First-principles data

DD-RSH-CAM gives H substituting for O in bixbyite In2O3 (remark: a further charge may be stable; this method missed its lab check) a highest stable charge of 1 e and a lowest stable charge of 0.00 e.

r2SCAN with HSE06 band edges predicts that H on O's site in HfO2 (P42/nmc) (remark: the carriers may be the host's own; a further charge may be stable; this method missed its lab check) has a highest stable charge of 3 e and a lowest stable charge of 1 e.

HSE06 gives Ir on Zn's site in wurtzite ZnO (P63mc) (remark: a further charge may be stable) a highest stable charge of 3 e and a lowest stable charge of 0.00 e.

r2SCAN with HSE06 band edges predicts that C substituting for Al in ordered Ga0.125Al0.875N (No. 8) (alloy with ordered site occupancy, 4b crystallographic site with 4 adjacent nitrogen atoms, 1.89 Å away on average) (remark: this method missed its lab check) has a highest stable charge of 1 e and a lowest stable charge of -1 e.

dielectric-dependent range-separated hybrid r2SCAN gives V_Bi in free-standing monolayer BiOCl (remark: a further charge may be stable) a highest stable charge of 0.00 e and a lowest stable charge of -2 e.

DD-RSH-CAM predicts that Ca on Sn's site in Zn2SnO4 (P4122) (remark: the carriers may be the host's own; a charge may not be stable) has a highest stable charge of 2 e.

r2SCAN with HSE06 band edges gives Co substituting for Al in CuAu-ordered Ga0.5Al0.5As (chemically ordered alloy) (remark: a charge may not be stable; a further charge may be stable; this method missed its lab check) a highest stable charge of 2 e.

DD-RSH-CAM gives the N interstitial in rutile GeO2 (No. 136) (remark: a lower state may be missing; this method missed its lab check) a highest stable charge of 1 e and a lowest stable charge of -1 e.

r2SCAN with HSE06 band edges gives Gd on a lattice site in Si (remark: this method missed its lab check) a highest stable charge of 1 e and a lowest stable charge of -1 e.

r2SCAN with HSE06 band edges gives H substituting for O in ordered Hf0.5Zr0.5O2 (No. 2) (ordered alloy, Wyckoff 2i, site environment 1 Hf + 2 Zr + 1 O, d_avg = 2.20 Å) (remark: the carriers may be the host's own; a further charge may be stable; this method missed its lab check) a highest stable charge of 1 e and a lowest stable charge of -1 e.

DD-RSH-CAM gives Sb substituting for Ti in tetragonal PbTiO3 (No. 99) (remark: this method missed its lab check) a highest stable charge of 1 e and a lowest stable charge of -1 e.

DD-RSH-CAM predicts that interstitial Fe in 2H-WS2 (P63/mmc) (remark: a lower state may be missing; this method missed its lab check) has a highest stable charge of 2 e and a lowest stable charge of 0.00 e.